PET-OMAD-S (machine-learned potential) run on tetragonal NbPd14Zn in P4/mmm, no. 123, neutral Va_{Pd} center (site 4 of 5), 32-atom simulation cell, with respect to the elemental phases finished: formation energy = 1.43 eV
r²SCAN+rVV10 run on PdCoGe in P-62m, neutral Ge vacancy (next to 3 Co, 2 Ge and 6 Pd), 27-atom cell, from the pure elements (remark: not the ground state; doubtful: it includes the strain energy of another functional's geometry) finished: formation energy = 0.92 eV
MS-PBEl run on tetragonal Ca4MgAg3 in P4/mmm, no. 123, neutral Va_{Ag} center (site 3 of 3), 32-atom simulation cell, with respect to the elemental phases (remark: doubtful: it includes the strain energy of another functional's geometry) finished: formation energy = 0.65 eV
mBEEF run on tetragonal Ru2CuAl3 in P4/mmm, no. 123, neutral Al_{Cu} center, 24-atom simulation cell, with respect to the elemental phases (remark: doubtful: it includes the strain energy of another functional's geometry) finished: formation energy = 0.50 eV
HSE06 run on In5GaP3As3 in Pm, neutral Ga interstitial, 24-atom cell, from the pure elements (remark: doubtful: it includes the strain energy of another functional's geometry) finished: formation energy = 2.82 eV
r2SCAN run on tetragonal Ba2WAlO6 in I4/mmm, no. 139, neutral Va_{O} center, 30-atom simulation cell, with respect to the elemental phases finished: formation energy = 6.46 eV
r2SCAN run on orthorhombic BaAg2AlSe4 in I222, no. 23, neutral Va_{Al} center, 32-atom simulation cell, with respect to the elemental phases finished: formation energy = 4.63 eV
r2SCAN run on MgLaSn in P63/mmc, neutral La vacancy (site 1 of 2), 36-atom cell, from the pure elements (remark: doubtful: it includes the strain energy of another functional's geometry) finished: formation energy = 3.25 eV